MACE-MPA-0 (machine-learned potential) predicts that Ba4GeP in P4/mmm has a shear modulus (VRH average) of 9.86 GPa, a Hill Young's modulus EH of 26.49 GPa, an elastic stiffness constant C11 of 41.34 GPa, an elastic stiffness constant C12 of 28.63 GPa, an elastic stiffness constant C13 of 15.20 GPa and an elastic stiffness constant C33 of 53.13 GPa.